Calculated properties

formula  symmetry  theory  Poisson's ratio (Hill average)  longitudinal speed of sound in a polycrystal [km/s]  transverse speed of sound in a polycrystal [km/s]  elastic Debye temperature [K]
Ba2AlNbO6  Fm-3m  vdW-DF2  0.259  6.605  3.768  522.8